Simulation summary

| Compound | Space group | Case | Method | Remark | d_min(B-N) at the N core [Å] | Largest B–N bond distance at the N core [Å] |
|---|---|---|---|---|---|---|
| BN | F-43m | 30° Shockley partials, 1/6⟨112⟩(111) slip system, line along ⟨110⟩, most stable core structure found, dipole array with a core–core distance of 12 Å | r²SCAN | not checked against measurements; the cell has little or no gap, so it may not be converged | 1.47 | 1.68 |